With HSE06, we obtain for B2 CdO a calculated bandgap energy of 0.00 eV. In the lab, CdO (phase not stated) shows a band gap of 0.84 eV (100 K, indirect, thermoreflectance).
With r2SCAN, we obtain for monoclinic K3Mg2PaS6 in C2/m an energy spacing of the two uppermost valence bands of 0.09 eV.